Crystal & Space group & Case & Method & Remark & Result \\
\hline
Ni(cyclo[CCHCHCHCH])* on Ni(111) & - & - & rev-vdW-DF2 & - & net QTAIM charge on the adsorbate -0.31 e; Δφ on adsorption at 0.85 nm² per adsorbate -0.94 eV; largest harmonic frequency of the adsorbed species 3094 1/cm \\
amorphous HfO2 with 6.7×10¹⁴ F atoms/cm² & - & reaction Hf* + 4 F* + 4 Ga(NMe2)3(g) → Hf vacancy + Hf(NMe2)4(g) + 4 GaF(NMe2)2(g) at a top Hf atom (originally bonded to 5 F and 1 O), 1.19 nm² cell & rev-vdW-DF2//r2SCAN+rVV10 & r2SCAN+rVV10 missed its lab check on which materials etch; one patch of a glass that a learned potential made; the surface is metastable, as it has a lower form & overall reaction energy, normalized per atom removed 5.20 eV \\
borophosphosilicate glass with a 3:2:14 molar ratio of boron to phosphorus to silicon (model composition Si28B6P4O75) & - & reaction P-O + HF → P-F + H-O of one molecule with one P-O bond, at one 1.57 Å bond picked as typical, with the attacked P bonded to 4 O, and the leaving O to 1 P and 1 Si at an angle of 134° to the bond & transition-state theory on r2SCAN+rVV10 & not checked against measurements; the glass is a bond-switching model; other bonds change too; the highest of 2 saddles; the H passes by way of another atom; a higher saddle may lie on the way; no tunnelling or back reaction & log10(A/s⁻¹) at 900 °C (ZPE term included in A) 12.4 \\
amorphous InGaZnO_x (In/Ga/Zn molar ratio 4/2/3) & - & O atom (bonded to 2 In and 2 Zn at 1.98 to 2.23 Å), defect-free, quenched sample 5 & DFT-r2SCAN & such values missed their lab check; a learned potential made the glass; the sign means little, as η is near 1 & ¹⁷O quadrupolar coupling constant C_Q 2.15 MHz; η (EFG) 1 \\
amorphous Ga-Zn-O (Ga:Zn = 1:5) containing one interstitial N2 molecule & - & mean over sites beside voids, Fermi level at the conduction band minimum, against N2 gas & DFT-HSE06 & a learned potential made the glass; not checked against measurements; without dispersion & E_form, charge state 0 1.13 eV \\
substrate-free Hf0.5Zr0.5O2 film 2 cation layers thick, cut parallel to the (001) plane of the non-polar Pbcn crystal & - & indexed on a 5.0 × 5.7 × 5.2 Å cell, Hf and Zr in alternate planes, bare & r2SCAN on r2SCAN+rVV10 geometries & not checked against measurements & energy of the uncleaved crystal above the bulk monoclinic phase (space group P21/c) 107.5 meV per cation \\
phosphosilicate glass (P/Si molar ratio 0.125, simulated as Si32P4O74) & - & one CO2 molecule, at one cell's bottleneck, in a ring of 10 Si and 10 O atoms, centred 2.09 Å from the nearest atom of the undisturbed glass, closest contact C to O 2.52 Å & r2SCAN+rVV10 & not checked against measurements; the glass is a bond-switching model & activation energy of permeability (peak of the lowest-barrier path across the glass, gas-phase reference) 0.64 eV; energy barrier for diffusion along the easiest path through the glass (highest point minus lowest-energy site) 1.19 eV; zero-point energy correction to the permeation barrier 0.05 eV \\
CH3NH2 adsorbed on the silicon-terminated (021) face of the C49 polymorph of TiSi2 (a axis shortest, b axis longest) & - & - & r2SCAN+rVV10//rev-vdW-DF2 & the same calculation in rev-vdW-DF2 missed its lab check on binding energies & Gibbs adsorption energy within the harmonic approximation at 200 °C and 10 Pa 0.12 eV; Gibbs adsorption energy within the harmonic approximation at 300 °C and 10 Pa 0.36 eV; Gibbs adsorption energy within the harmonic approximation at 400 °C and 10 Pa 0.59 eV \\
clean Si(001) 2×1 & - & reaction AsH3(g) → AsH2* + H* (dissociative adsorption; AsH2 goes to the Si atom and H to the Ge atom) at neighbouring atoms of two dimers in one row (bare Si and bare Ge), 2.36 nm² cell & transition-state theory on r2SCAN+rVV10 & this method missed its lab check on barriers; a state with two lone dangling bonds may have a lower, spin-polarized form & log10[k(400 °C)/s⁻¹], starting from the adsorbed state 10.2; log10[k(600 °C)/s⁻¹], starting from the adsorbed state 10.7; log10[k(800 °C)/s⁻¹], starting from the adsorbed state 11.0; log10[k(1000 °C)/s⁻¹], starting from the adsorbed state 11.3 \\
gas-phase Cl-loss channel [LaHCl2]⁺ → [LaHCl]⁺ + Cl & - & - & ωB97M-V//ωB97X-D3(BJ) & not checked against measurements & D(0 K) 2.32 eV \\
w-Zn0.67Mg0.33O:Be with Be at 16.7% of cation sites & - & stress-free, one quasi-random Zn24Mg16Be8O48 cell, single domain & DFT-PBEsol & not checked against measurements & C11 213 GPa; C12 115 GPa; C13 105 GPa; C33 203 GPa; C44 48 GPa \\
AuBe5 & No. 216 & r2SCAN structure & PBEsol + Boltzmann transport with a constant mean free path & the same calculation in r2SCAN missed its lab check & effective carrier density derived from the magnitude of the averaged Hall coefficient at 295 K 4.72 ×10²² cm⁻³; Hall mobility per nm of mean free path at 295 K 0.993 cm²/Vs \\
D8m Mo5Si3 & - & (111) top surface, current in that plane and perpendicular to [10-1], single crystal with fully diffuse surfaces & r2SCAN + a Boltzmann size-effect model & not checked against measurements; its bulk resistivity comes from a calculation that missed its lab check & 295 K resistivity of a square nanowire, 5 nm × 5 nm cross-section 74.2 μΩ·cm; 295 K resistivity of a square nanowire, 10 nm × 10 nm cross-section 56.7 μΩ·cm; 295 K resistivity of a square nanowire, 20 nm × 20 nm cross-section 48.3 μΩ·cm \\
a free-standing (100) film of 6 cation layers cut from rutile (P42/mnm) TiO2 & - & bare & one-shot HSE06 on r2SCAN+rVV10 orbitals and geometries & this method missed its lab check; the k-mesh can miss a band edge & ionisation energy from the bulk band edge (mean of both faces) 8.37 eV \\
amorphous InGaZnO_x (In/Ga/Zn molar ratio 3/1/1) & - & O atom (bonded to 3 In; 2.72 Å from the defect) at interstitial H (charge -1; as H on metal; nearest metals In at 2.0 Å, In at 2.0 Å, In at 2.8 Å, In at 2.9 Å and In at 3.0 Å) & HSE06 on r2SCAN geometries & such values missed their lab check; a learned potential made the glass; usually not the lowest form at this charge; includes a lasting rearrangement of the glass & ¹⁷O quadrupolar coupling constant C_Q 6.00 MHz \\
C2H4(ads) → CH2CH(ads) + H(ads) on Ru(0001) at a CH precoverage of 9.8 nm⁻² & - & 1.02 nm² cell & harmonic transition-state theory on RPBE//rev-vdW-DF2 & any barrier to entering the layer is left out & decadic logarithm of the reactive sticking coefficient at 300 °C in the absence of blocking by the layer -8.6 \\